{"formula": "AlGa₇P₃As₅", "sg": "Pm", "xc": "GFN1-xTB (tight binding)", "V/N [Å3/atom]": 23.1}
{"formula": "corundum-type indium oxide", "case": "(0001) surface plane, 9.8 Å film", "xc": "PBE", "E_vac − E_VBM [eV]": 6.42, "lab value": "In2O3 (Ia-3): ionisation energy = 8.15 eV"}